DFT results

Formula, Symmetry, Method, Result, measured
GeBi2Te4, "R-3m, no. 166", rVV10, lattice constant a 4.431 Å; lattice constant c 41.93 Å, a = 4.323 Å (trigonal)
UAgLiF8, "I-4m2, no. 119", HISS, volume 15.3 Å³ per atom, -